Task: estimate the transition-state theory on HSE06-D3(BJ)//r²SCAN+rVV10 result for the reaction N-[C4H8O]* + Hf(NEtMe)4 → N-Hf(NEtMe)3* + [C4H8O]NEtMe* (Hf(NEtMe)4 = tetrakis(ethylmethylamido)hafnium) at a full inhibitor layer of butanal (bound by butanal → C4H8O*; 0.9 per nm²) on NH2/NH-terminated amorphous Si3N4 (4.3 NH2/nm², 4.3 NH/nm²) (10 Pa gas pressure, 1.16 nm² cell) (remark: not checked against measurements; an unconfirmed saddle; crowded by its periodic images; its edge-sharing tetrahedra may be unusually reactive; one patch of a glass that a learned potential made; the slab has a lower form; with estimated vibrations).
Answer: log10 of the rate constant of the reaction from the adsorbed state in s⁻¹ (250 °C) -16.8

Task: estimate the transition-state theory on rev-vdW-DF2//r²SCAN+rVV10 result for the reaction O-H* + B2H6 → O-B2H5* + H2 on dried amorphous SiO2 with 1.4 × 10¹⁴ free OH/cm² and strained, exposed surface Si (10 Pa gas pressure, 1.45 nm² cell) (remark: this method missed its lab check on sticking probabilities; one patch of a glass that a learned potential made; other bonds change too; the slab has a lower form; with estimated vibrations).
Answer: log10 of the rate constant of the reaction from the adsorbed state in s⁻¹ (250 °C) 0.7

Task: estimate the transition-state theory on optB88-vdW//r²SCAN+rVV10 result for the reaction O-[C4H12NSi]* + MoOCl4 → O-MoOCl3* + [C4H12NSi]Cl at a full inhibitor layer of bis(dimethylamino)dimethylsilane (bound by SiMe2(NMe2)2 + H* → SiC4H12N* + C2H7N; 1.8 per nm²), less one molecule per cell, on amorphous Al2O3 film surface with an areal OH density of 7.2/nm² (10 Pa gas pressure, 1.11 nm² cell) (remark: not checked against measurements; an unconfirmed saddle; one patch of a glass that a learned potential made; other bonds change too; the slab has a lower form; with estimated vibrations).
Answer: log10 of the rate constant of the reaction from the adsorbed state in s⁻¹ (400 °C) 9.9